First-principles data

| crystal | system | functional | remark | segregation energy from its most stable site in bulk Ru (negative if bound) (most stable site) [eV] |
|---|---|---|---|---|
| Ni-decorated (11-21)[1-100] symmetric tilt grain boundary in hcp Ru | GB solute coverage = 1.19 atoms nm⁻² | r²SCAN | this method missed its lab check | -0.41 |